r²SCAN+D3(BJ) predicts that the (100) facet of Ti-Zn-Al compound Ti5Zn2Al (I4/mmm) (9.9 Å film) (remark: doubtful: it includes the strain energy of another functional's geometry) has a surface energy of 2.28 J/m2.